First-principles data

crystal, space group, theory, result
SmMn7O12, Im-3, r2SCAN+U, Mn–O nearest-neighbor distance 1.94 Å; Sm–O nearest-neighbor distance 2.62 Å
CsNa2Sb, Pmmn, r2SCAN+rVV10, Na–Sb nearest-neighbor distance 3.15 Å; Cs–Na nearest-neighbor distance 3.94 Å
CsCeSn2Cl8, P-1, r2SCAN+U, Sn–Cl nearest-neighbor distance 2.49 Å; Ce–Cl nearest-neighbor distance 2.73 Å; Cs–Cl nearest-neighbor distance 3.40 Å
La2CuAg, Pmc21, r2SCAN meta-GGA, Cu–Ag nearest-neighbor distance 2.83 Å; La–Cu nearest-neighbor distance 3.02 Å; La–Ag nearest-neighbor distance 3.10 Å
NaBiZnCl6, P-31c, r2SCAN+rVV10, Zn–Cl nearest-neighbor distance 2.47 Å; Bi–Cl nearest-neighbor distance 2.72 Å; Na–Cl nearest-neighbor distance 2.80 Å
Pd2SI2, I4_1/amd, r2SCAN+rVV10, Pd–S nearest-neighbor distance 2.30 Å; Pd–I nearest-neighbor distance 2.63 Å
La2Pa2O7, Fd-3m, r2SCAN meta-GGA, Pa–O nearest-neighbor distance 2.26 Å; La–O nearest-neighbor distance 2.41 Å
SrPt2B2C, I4/mmm, r2SCAN meta-GGA, B–C nearest-neighbor distance 1.47 Å; Pt–B nearest-neighbor distance 2.28 Å; Sr–C nearest-neighbor distance 2.77 Å
Tl2Pm2US6, C2/m, r2SCAN+rVV10, U–S nearest-neighbor distance 2.71 Å; Pm–S nearest-neighbor distance 2.80 Å; Tl–S nearest-neighbor distance 3.21 Å
Pu7O12, R-3, r2SCAN meta-GGA, Pu–O nearest-neighbor distance 2.27 Å
Ca2IrZn3Ge4, P-4m2, r2SCAN meta-GGA, Zn–Ge nearest-neighbor distance 2.45 Å; Ir–Ge nearest-neighbor distance 2.52 Å; Ca–Ge nearest-neighbor distance 3.19 Å
Ag3SbS4, I-42m, r2SCAN meta-GGA, Sb–S nearest-neighbor distance 2.38 Å; Ag–S nearest-neighbor distance 2.54 Å
La2IrPtZn, P4/nmm, r2SCAN meta-GGA, Pt–Zn nearest-neighbor distance 2.64 Å; La–Ir nearest-neighbor distance 2.71 Å
Mg4Pd2Zn3, P-3m1, r2SCAN meta-GGA, Pd–Zn nearest-neighbor distance 2.63 Å; Mg–Pd nearest-neighbor distance 2.72 Å; Mg–Zn nearest-neighbor distance 2.73 Å
C11H16ClNO3, P-1, r2SCAN+rVV10, H–Cl nearest-neighbor distance 2.09 Å
RbGeON, Pca2_1, r2SCAN meta-GGA, Ge–O nearest-neighbor distance 1.74 Å; Ge–N nearest-neighbor distance 1.86 Å; Rb–O nearest-neighbor distance 2.76 Å
TaNb3Zn8, P3m1, r2SCAN meta-GGA, shortest Zn–Zn distance 2.43 Å; Nb–Zn nearest-neighbor distance 2.91 Å; Ta–Zn nearest-neighbor distance 2.91 Å
Ti3IrC, Imma, r2SCAN meta-GGA, Ti–C nearest-neighbor distance 2.11 Å; Ti–Ir nearest-neighbor distance 2.49 Å
CaPd4Sb2, P42/mnm, r2SCAN meta-GGA, Pd–Sb nearest-neighbor distance 2.66 Å; Ca–Sb nearest-neighbor distance 3.20 Å
Rb10Au4O3, I4/mmm, r2SCAN meta-GGA, Rb–O nearest-neighbor distance 2.64 Å; Rb–Au nearest-neighbor distance 3.53 Å
C14H10BrNS, P-1, r2SCAN+rVV10, C–H nearest-neighbor distance 1.08 Å; C–N nearest-neighbor distance 1.29 Å; shortest C–C distance 1.39 Å; C–S nearest-neighbor distance 1.73 Å; C–Br nearest-neighbor distance 1.90 Å
YBO2Te, Cmc2_1, r2SCAN meta-GGA, B–O nearest-neighbor distance 1.32 Å; Y–O nearest-neighbor distance 2.29 Å; Y–Te nearest-neighbor distance 3.05 Å
PtInGa, Pnma, r2SCAN meta-GGA, Pt–Ga nearest-neighbor distance 2.56 Å; Pt–In nearest-neighbor distance 2.68 Å
Ni6ZnAl, P-6m2, r2SCAN meta-GGA, shortest Ni–Ni distance 2.46 Å; Ni–Al nearest-neighbor distance 2.50 Å; Ni–Zn nearest-neighbor distance 2.50 Å